{"formula": "MoS2 monolayer on a polar α-In2Se3 monolayer", "case": "√7×√7 on 2×2 cells, rotated by 19°, the polar layer strained to fit", "xc": "r2SCAN+rVV10", "remark": "not checked against measurements", "biaxial strain of the α-In2Se3 layer [%]": 4.16, "magnitude of the electrostatic potential step across a lone α-In2Se3 layer on this lattice [V]": 1.273, "isotropic in-plane strain imposed on the MoS2 layer [%]": 0.00}